According to r²SCAN, N on O's site next to Si on Al's site in alpha-Al2O3 in R-3c (charge 0) (remark: such values missed their lab check, which had only other elements) has an initial-state Al 2p core-level binding energy shift relative to the pristine crystal for an atom 2.2 Å from the defect center of -0.42 eV, an initial-state Al 2p core-level binding energy shift relative to the pristine crystal for an atom 2.4 Å from the defect center of -0.50 eV, an initial-state Al 2p core-level binding energy shift relative to the pristine crystal for an atom 2.6 Å from the defect center of -0.40 eV and an initial-state Al 2p core-level binding energy shift relative to the pristine crystal for an atom 3.2 Å from the defect center of 0.07 eV.
According to r²SCAN, an O–S defect pair (O_N–S_N) in 2H-aluminum nitride (net charge 0 e) (remark: such values missed their lab check, which had only other elements) has an Al 2p binding energy shift from the defect-free crystal in the initial-state approximation, for one atom 3.5 Å from the defect centre (lower value of 2 site types at this distance) of 0.08 eV, an initial-state ΔEB(Al 2p) w.r.t. perfect crystal (one atom at r = 3.5 Å from defect center, higher-valued of 2 site types at this r) of 0.24 eV, an initial-state Al 2p core-level binding energy shift relative to the pristine crystal for an atom 3.6 Å from the defect center of -0.67 eV and an initial-state Al 2p core-level binding energy shift relative to the pristine crystal for an atom 5.9 Å from the defect center of -0.28 eV.